First-principles data

PBEsol+SOC predicts that the (111) CaF2-type platinum dialuminide surface (3.4-Å-thick slab) has an E_vac − EF of 4.35 eV.
GGA-PBE gives the (001) intermetallic AuAg3 surface (#12) (14.7-Å-thick slab) (remark: doubtful: it includes the strain energy of another functional's geometry) a specific surface energy of 0.83 J/m².